1. orthorhombic CuO4V [No. 74]: r²SCAN+rVV10 average QTAIM atomic volume of Cu 8.4 Å³, average QTAIM atomic volume of V 6.4 Å³, average QTAIM atomic volume of O 12.2 Å³
2. tetragonal Cu3PtSi4U2 [No. 115]: DFT-r2SCAN average QTAIM atomic volume of U 20.4 Å³, average QTAIM atomic volume of Pt 21.4 Å³, average QTAIM atomic volume of Cu 13.0 Å³, average QTAIM atomic volume of Si 15.3 Å³